{"compound": "monoclinic zirconia", "system": "pair made of an aluminum substitutional on zirconium and an oxygen monovacancy, charge +2, spin 1/2, on the O site with 3 Zr at a mean 2.09 Å, about C1 symmetry, nucleus: O with 1 Al at 1.85 Å and 2 Zr at 2.09 to 2.20 Å, 2.38 Å from the atom with the most spin", "method": "DD-PBE0 on HSE06 geometries", "isotropic part of the ¹⁷O hyperfine tensor [MHz]": -33.4, "anisotropic ¹⁷O hyperfine coupling constant b (A∥ = a + 2b) [MHz]": -21.0, "¹⁷O quadrupolar coupling constant CQ [MHz]": -2.60, "Voronoi atomic spin population ρ [electrons]": 0.125}
{"compound": "rutile germanium dioxide", "system": "nitrogen substitutional on oxygen, total magnetization (μB): 1 for q = +4, 0 for q = +3, metastable minimum for q = +3", "method": "DD-r2SCAN", "remark": "it has rearranged away from the named sites; the same atoms are lower as another defect; one charge is never the lowest (negative U); such values missed their lab check", "structural relaxation energy of the q = +4 state from the atomic positions of the q = +3 state [eV]": 1.64, "electron–phonon coupling strength (Huang–Rhys factor) in charge state +4, from the geometry of charge state +3": 37, "effective phonon energy at charge +4, +4/+3 configuration coordinate [meV]": 39, "structural relaxation energy of the q = +3 state from the atomic positions of the q = +4 state [eV]": 1.98, "electron–phonon coupling strength (Huang–Rhys factor) in charge state +3, from the geometry of charge state +4": 36, "effective phonon energy at charge +3, +4/+3 configuration coordinate [meV]": 51}
{"compound": "gaseous MnCp(CO)2(OH2)⁺", "system": "doublet, cation of: aquadicarbonyl(cyclopentadienyl)manganese", "method": "B2GP-PLYP-D3(BJ)//ωB97X-D3(BJ)", "ΔEel(sextet − doublet) [eV]": 0.40, "electronic energy of the quartet relative to the doublet [eV]": 0.63}
{"compound": "α-cristobalite SiO₂(101) with a single-silanol surface concentration of 4.9 × 10¹⁴ cm⁻²", "system": "reaction O-AlMe(OiPr)* + OH → O-AlMe(OCMe2)* + H2O (hydrogen abstraction by a radical; following O-H* + AlMe2(OiPr) → O-AlMe(OiPr)* + CH4; the grafted Al is bonded to one O and one OH of the surface), simulation cell of area 1.63 nm²", "method": "HSE06-D3(BJ)//r2SCAN+rVV10", "calculated thin-slab band gap with surface states for the starting surface [eV]": 6.22, "E_HOMO − E_vac of the slab before the reaction step [eV]": -7.50, "lowest unoccupied eigenvalue of the slab prior to the step (E_vac = 0) [eV]": -1.28, "calculated E_gap (thin slab, incl. surface states, after reaction, any gas product removed) [eV]": 3.20, "vacuum-aligned highest occupied eigenvalue of the slab in the final state without any gas-phase product [eV]": -4.60, "E_LUMO − E_vac of the slab after reaction, with any gaseous byproduct removed [eV]": -1.40}
{"compound": "H₂(ads) → 2 H(ads) on Ir(211) with 9.1 preadsorbed O atoms per nm²", "system": "A = 1.09 nm²", "method": "harmonic transition-state theory on rev-vdW-DF2", "remark": "this method missed its lab check on clean surfaces' barriers; the layer has a lower arrangement that the search missed; the search may have missed a lower arrangement of the layer; the saddle is mainly another motion than the bond's breaking", "log10(reaction probability per collision from the gas) at 300 °C, site blocking by the layer ignored": -1.1}
{"compound": "H at the Σ5 (210)[001] symmetric tilt grain boundary in fcc Al", "system": "interstitial, 5.61 solute atoms per nm²", "method": "r2SCAN", "remark": "the solute changed the boundary's structure", "minimum H-Al internuclear distance [Å]": 1.80, "change in grain boundary normal expansion with respect to the clean boundary [Å]": 0.25}
{"compound": "the aqueous cleavage of the Si-F bond of Si(SiH3)3-F (a cluster model of silicon after a halogen's etch) by acid hydrolysis with H3O⁺", "system": "6 further explicit waters, etchant at 1 mol/L, direct path with no adduct", "method": "ωB97M-V/SMD//B3LYP-D4", "remark": "this method missed its lab check; probably too high, as the hydronium must stay beside the bond", "activation free energy at 25 °C (largest rise from the reactants or any earlier minimum) [kJ mol⁻¹]": 58.1, "decadic logarithm of the Eyring–Polanyi rate per bond in s⁻¹ at 25 °C with etchant at 1 mol dm⁻³": 2.6, "log_10 of the per-bond second-order Eyring rate constant (M⁻¹ s⁻¹) at 25 °C in the dilute limit": 2.6}
{"compound": "HfO₂ (hafnium oxide)", "space_group": "Pca2₁, orthorhombic", "system": "pair made of an yttrium substitutional on hafnium and a zirconium substitutional on hafnium, charge +1, spin 1, about C1 symmetry, nucleus: Hf with 7 O at 2.05 to 2.21 Å, 4.2 Å from the atom with the most spin", "method": "HSE06", "remark": "the electron may be partly the host's own; the isotropic part lacks core polarization", "isotropic hyperfine coupling constant of ¹⁷⁷Hf [MHz]": -11.2, "¹⁷⁷Hf dipolar HFC A_dip (A∥ = A_iso + 2A_dip) [MHz]": 0.36}
{"compound": "beta-Ga2O3", "space_group": "C2/m", "system": "Mo on Ga's site, charge +2, spin 1/2, on the Ga site with 6 O at a mean 2.00 Å, about Cs symmetry, nucleus: Ga with 4 O at 1.81 to 1.94 Å, 3.38 Å from the atom with the most spin", "method": "HSE06", "remark": "the isotropic part lacks core polarization", "⁶⁹Ga A-tensor eigenvalue of least magnitude [MHz]": 5.55, "⁶⁹Ga principal hyperfine coupling constant (second largest in magnitude) [MHz]": 5.67, "principal value of A(⁶⁹Ga) with the greatest magnitude [MHz]": 6.91}
{"compound": "MgO", "space_group": "Fm-3m", "system": "vacancy of O, net spin 1 μB at charge +1 and 0 μB at charge 0", "method": "DD-r2SCAN + one-dimensional multiphonon theory with HSE06 coupling", "remark": "other routes probably dominate; such values missed their lab check badly, and real capture can be far faster", "direct non-radiative multiphonon capture cross-section for electrons at 300 K, defect initially in charge state +1 [cm²]": 4.7e-21}
{"compound": "sapphire (alumina)", "system": "cobalt substitutional on aluminum, overall spin moment 1 μB when the defect charge is +1, 0 μB when it is 0", "method": "HISS", "mass-weighted structural difference ΔQ = (Σ mi ΔR_i²)^½ between charge states +1 and 0 [amu^½ Å]": 0.82, "maximum ionic displacement between the +1 and 0 charge states [Å]": 0.06}
{"compound": "a-InZnO (In:Zn = 1:3)", "system": "O atom (bonded to 1 In and 3 Zn; 3.84 Å from the defect) at interstitial H (charge +1; as a hydroxyl; nearest metals Zn at 2.4 Å, Zn at 2.4 Å, Zn at 2.6 Å, In at 2.6 Å and In at 2.9 Å)", "method": "HSE06 on r2SCAN geometries", "remark": "such values missed their lab check; a learned potential made the glass", "¹⁷O quadrupolar coupling constant C_Q [MHz]": 1.39}
{"compound": "decomposition of surface-bound Si₂H₆ to 2 surface-bound SiH₃ fragments on silicon/titanium-terminated Ti₅Si₃(0001)", "method": "RPBE//rev-vdW-DF2", "remark": "not checked against measurements; the program warned about an electronic state", "reaction energy relative to isolated adsorbed species, without coadsorbate interactions [eV]": -1.38}
{"compound": "additional H atom in a-Ru₇₀Ta₃₀", "system": "mean of the supercells, without zero-point correction", "method": "PBEsol on rescaled r2SCAN geometries", "remark": "the same calculation in r2SCAN missed its lab check on diffusion barriers; for H in metallic glasses such barriers are mostly above the measured ones; a learned potential made the glass", "per-atom activation energy of the permeation coefficient with H₂ gas as the reference state [eV]": 0.17, "Ea for diffusion [eV]": 0.57}
{"compound": "zircon-type hafnium silicate", "system": "cobalt substitutional on hafnium, overall spin moment 6 μB when the defect charge is +1, 5 μB when it is 0", "method": "HSE06", "remark": "the same atoms are lower as another defect; the spin is unsure; the carrier changes its orbital on the way; a real capture probably passes through an excited state; from an extrapolated curve; such barriers missed their lab check, and real ones can be far lower", "classical barrier to hole trapping by the defect in charge state 0, from configuration-coordinate curves [eV]": 0.14, "Marcus barrier for valence-band hole capture by the 0 charge state [eV]": 0.15}
{"compound": "GaN(0001), with three Cl for every four top Ga atoms", "system": "one impact of a neutral 15 eV Ar atom, incident along the normal, aimed at a point 0.1 Å from the highest atom, which is Cl, on a line that passes 0.13 Å from Cl 2.1 Å above the top and 0.40 Å from Ga at the top, slab at 0 K", "method": "PBEsol molecular dynamics", "remark": "not checked against measurements; one trajectory, not a mean", "final translational energy E_f of scattered Ar [eV]": 1.77, "scattered Ar energy normalized to its incident energy [%]": 11.8}
{"compound": "H interstitial near the HfO₂–Ge(001) interface", "system": "7.0 Å into Ge from interface 1, upper Ge(001)/HfO₂ interface, 2 Ge bonds at q = +1, 1 Ge bonds at q = -1", "method": "HSE06", "remark": "one site in one model; this method missed its lab check", "Hubbard U of the defect level, U_eff, with q = 0 as the middle charge state [eV]": -0.33}
{"compound": "the reaction CH3CH(CH3)CH3* → CH3CH(CH2)CH3* + H* on Al-terminated NiAl(100)", "method": "harmonic transition-state theory on rev-vdW-DF2", "remark": "this method missed its lab check on barriers", "decadic logarithm of the forward rate coefficient in s⁻¹ at 200 °C": 2.9, "decadic logarithm of the forward rate coefficient in s⁻¹ at 300 °C": 4.4, "decadic logarithm of the forward rate coefficient in s⁻¹ at 400 °C": 5.6, "log₁₀(k_−1/s⁻¹), reverse step, per site with θ = 1 for each reacting adsorbate, T = 300 °C": -0.7, "base-10 logarithm of the reactive sticking coefficient at 300 °C": -7.6}
{"compound": "a-GaZnO (Ga:Zn = 1:1)", "system": "O atom (neighbours Ga at 1.87 Å (which has 4 O), Ga at 1.90 Å (3 O), Zn at 2.05 Å (4 O); 2.06 Å from the defect) at an O vacancy (charge 0; the missing O was bonded to 2 Ga and 1 Zn; nearest metals Ga at 1.4 Å, Zn at 1.9 Å, Ga at 2.0 Å, Ga at 3.3 Å and Ga at 3.4 Å)", "method": "LAK ΔSCF on r2SCAN geometries", "remark": "not checked against measurements; a learned potential made the glass", "XPS chemical shift ΔEb of the O 1s level relative to its mean in the defect-free film [eV]": -0.48}
{"compound": "F-modified Mo(110) (1.2 F nm⁻² added to the bare surface)", "system": "recoil ejection of MoF from the surface, MoF kicked as a unit along the outward surface normal, shared ligands included, bound by 10 Mo-Mo and 2 F-Mo bonds, Mo 1.48 Å below the topmost atom, 0.84 nm² supercell, T = 0 K, one 9.008 eV recoil trajectory", "method": "r2SCAN molecular dynamics", "change in potential energy ΔU at t = 14.63 fs [eV]": 1.24, "change in potential energy ΔU at t = 29.58 fs [eV]": 2.57, "change in potential energy ΔU at t = 45.95 fs [eV]": 3.95, "change in potential energy ΔU at t = 62.73 fs [eV]": 4.68, "change in potential energy ΔU at t = 84.95 fs [eV]": 6.03, "change in potential energy ΔU at t = 111.1 fs [eV]": 6.88}
{"compound": "aqueous [WF4(OH)(H2O)]⁻", "system": "octahedral, triplet", "method": "ωB97M-V/SMD//B3LYP-D4 with no outer waters", "WBI_min(W–F)": 0.52, "max. WBI(W–F)": 0.57, "W–OH Wiberg bond index": 0.79, "W–OH₂ bond order (Wiberg)": 0.32}
{"compound": "reaction Ru(cymene)(chd)* → Ru(cymene)* + chd* on Ru(0001) precovered with 10.1 H per nm²", "system": "1.59 nm² cell, chd: 1,3-cyclohexadiene, cymene: p-cymene", "method": "rev-vdW-DF2", "remark": "this method missed its lab check on clean surfaces' barriers; the layer rearranges into a higher form than its reference, and a lower one may exist; the search may have missed a lower arrangement of the layer; the path may rise further; any barrier to entering the layer is left out; only an estimate, as no saddle converged", "transition-state energy relative to the gas-phase reactant [eV]": -0.20}
{"compound": "aqueous oxidation of the Si-Si bond of SiH(NH2)2-SiH3 (a cluster model of silicon-rich nitride) by HO2⁻", "system": "stepwise oxidative pathway, 1 M etchant, 3 added explicit waters", "method": "ωB97M-V/SMD//B3LYP-D4", "remark": "this method missed its lab check", "free energy of the pre-reaction complex with respect to the isolated reactants at 25 °C [kJ mol⁻¹]": 17.6, "Gibbs free energy of the first transition state (Si-O bond formation) relative to the separated reactants at 25 °C [kJ mol⁻¹]": 28.1, "ΔG of the adduct intermediate with respect to the separate reactants at 25 °C [kJ mol⁻¹]": 4.0, "Gibbs free energy change from the free reactants to the second transition state (Si–O bond forms as the Si–Si and O–O bonds break) at 25 °C [kJ mol⁻¹]": 30.7, "G_rel of the product complex (25 °C, reference: infinitely separated reactants) [kJ mol⁻¹]": -553.6}
{"compound": "bare anatase TiO2(001)", "system": "etch step COF2(g) → COF (on 1 O and 1 Ti) + F (on 1 Ti) (COF2 breaking its C-F bond), 1.28 nm² cell", "method": "r2SCAN+rVV10", "remark": "the surface is metastable, as it has a lower form", "ΔE_ZPE for the reaction, from isolated reactants to product [eV]": 0.07}